{"compound": "amorphous SiO₂ with a methylated surface, used as a model of SiOCH, having 2.8 Si-CH₃ and 1.4 OH per square nanometer", "system": "reaction O-H* + AlMe3 → O-AlMe2* + CH4 (AlMe3 = trimethylaluminium), 1.45 nm² cell, gas at 10 Pa", "method": "transition-state theory on r²SCAN+rVV10", "remark": "this method missed its lab check on sticking probabilities; one patch of a glass that a learned potential made; the slab may have a lower form", "log10 of the net rate per site in s⁻¹, ignoring competing reactions (150 °C)": 4.5, "log10 of the net rate per site in s⁻¹, ignoring competing reactions (250 °C)": 4.3, "log10 of the net rate per site in s⁻¹, ignoring competing reactions (350 °C)": 3.9, "log10 of the net rate per site in s⁻¹, ignoring competing reactions (450 °C)": 3.4}
{"compound": "RuH₂(ads) → RuH(ads) + H(ads) on the Ru(0001) surface", "method": "optB88-vdW//rev-vdW-DF2", "remark": "the same calculation in rev-vdW-DF2 missed its lab check", "activation barrier from the adsorbed reactant [eV]": 0.15}
{"compound": "amorphous InGaZnO4", "system": "O atom (bonded to 2 Ga and 2 Zn; to 2 Ga and 1 Zn without the defect; 3.63 Å from the defect) at interstitial H (charge -1; as a hydroxyl; nearest metals Zn at 2.3 Å, In at 2.4 Å, Zn at 2.4 Å, Zn at 2.5 Å and Zn at 2.8 Å)", "method": "LAK on r²SCAN geometries", "remark": "such values missed their lab check; a learned potential made the glass; it may ionize in a larger cell; metals trap two of the electrons, and in HSE06 such forms are almost never as stable as charge +1; includes a lasting rearrangement of the glass", "quadrupole coupling C_Q of ¹⁷O [MHz]": 4.82}
{"compound": "c-silicon", "system": "Cr_Si", "method": "r²SCAN with HSE06 band edges", "remark": "a further charge may be stable; a charge may not be stable; this method missed its lab check", "highest stable charge [e]": 0.00, "lowest stable charge [e]": -1}
{"compound": "amorphous Al₂O₃ surface bearing 7.2 OH groups per nm²", "system": "bis(tert-butylimido)bis(dimethylamido)molybdenum adsorbed on a full inhibitor layer of acetylacetone (enol) (bound by Hacac + OH* → C5H7O2* + H2O; 3.6 per nm²), 1.11 nm² cell, gas at 10 Pa", "method": "transition-state theory on HSE06-D3(BJ)//r²SCAN+rVV10", "remark": "not checked against measurements; crowded by its periodic images; one patch of a glass that a learned potential made; the slab has a lower form; with estimated vibrations", "log10 of the equilibrium fractional coverage by the intact molecule, ignoring reactions (250 °C)": -8.6}
{"compound": "aqueous equilibrium [Cu(CN)3]²⁻ + CN⁻ ⇌ [Cu(CN)4]³⁻", "system": "ligand, in any protonation state: cyanide", "method": "ωB97M-V/C-PCM//B3LYP-D4 with no outer waters", "remark": "the same calculation in ωB97M-V/SMD missed its lab check", "log10 of the binding constant at 25 °C": -2.6}
{"compound": "wurtzite BeO", "space_group": "P63mc", "system": "S on O's site", "method": "r²SCAN with HSE06 band edges", "remark": "such peaks were too low in GaN", "emission peak if radiative (electron capture at charge +1) [eV]": 6.27}
{"compound": "the gas-phase dissociative ionization e⁻ + SeCl(OMe) → SeCl + OCH3⁺ (rearranged) + 2 e⁻", "method": "r²SCAN-D4//ωB97X-D3(BJ)", "remark": "not checked against measurements", "thermochemical threshold energy at 0 K [eV]": 9.61}
{"compound": "the reaction CH3C* → CH3* + C* on Si-terminated C54-TiSi2(111)", "method": "RPBE//rev-vdW-DF2", "remark": "not checked against measurements; the surface itself rearranges", "reaction energy (each species adsorbed separately) [eV]": -0.04}
{"compound": "bare Mo(110)", "system": "reaction MoCl5 → MoCl4* + Cl* at a full inhibitor layer of butylphosphonic acid (bound by BuPO3H2 → PC4H10O3* + ½ H2; 5.9 per nm²), less one molecule per cell,, 1.54 nm² cell, gas at 10 Pa", "method": "transition-state theory on r²SCAN+rVV10", "remark": "not checked against measurements; a product has no bond to the surface, and might desorb; an unconfirmed saddle; each molecule is taken to wait as the bound ion; the inhibitors move aside, over an unknown barrier; the reference layer relaxed to a lower form; with estimated vibrations", "log10 of the reverse rate constant in s⁻¹ (400 °C)": 3.6}
{"compound": "gaseous InCl2I", "system": "name: dichloroiodoindium", "method": "ωB97M-V without VV10//ωB97X-D3(BJ)", "remark": "not checked against measurements", "mean static electronic polarizability [Å³]": 14.7}
{"compound": "the gas-phase dissociation Ir(hfac)(C2H4) → Ir(C2H4) + hfac", "system": "hfac: hexafluoroacetylacetonato", "method": "B2GP-PLYP-D3(BJ)//ωB97X-D3(BJ)", "remark": "not checked against measurements", "bond dissociation energy at 0 K [eV]": 4.12}